Within PBEsol, As at the Ge position in A15-type V3Ge (12.5% As substitution) is found to have a unit-cell edge length a of 4.700 Å, a mean distance between the dopant and its 12 nearest neighbours of 2.619 Å and a relative variation of the volume per atom of -0.180 %.

Within PBEsol, O at the C position (next to 2 Ta and 4 W) in W3TaC4 (Pmm2) (1 in every 16 substituted) is found to have a unit-cell edge length a of 2.920 Å, a cell parameter along the b axis of 5.700 Å, a cell length c of 5.064 Å, a mean distance between the dopant and its 6 nearest neighbours of 2.235 Å and a relative variation of the volume per atom of -0.176 %.